DFT results

compound  system  theory  remark  harmonic wavenumber (intensity-weighted mean) [cm-1]  harmonic wavenumber with D in place of H [cm-1]
bare α-quartz SiO2(0001) surface, dangling bonds closed by siloxane bridges  band of the C-C stretch of CH3 bonded to C (mixed with the N-C stretch of CH2 bonded to C and N; 3 modes per cell) at the reacting site after the step Hf(NEtMe)4 → Hf(NEtMe)3* + NEtMe*, 1.4 nm² supercell  r²SCAN+rVV10  such values missed their lab check in r2SCAN+rVV10; the product may have lower forms  885  737